Calculated properties

At the GGA-PBE level, Ruddlesden-Popper HfSr₂O₄ shows a mass per unit volume of 6.388 g/cm³, an average nearest-neighbor distance ⟨d_NN⟩ of 2.173 angstrom, a length of lattice vector a of 4.115 angstrom, a c of 12.83 angstrom and a mean Hf-site bond distance (CN = 6) of 2.072 angstrom. At the PBEsol+SOC level, NbMoSe₄ [#187] (+1.6% biaxial strain in the (0001) plane) shows an electronic DOS in a window of about ±0.2 eV centered on the Fermi energy of 0.471 states/eV per atom.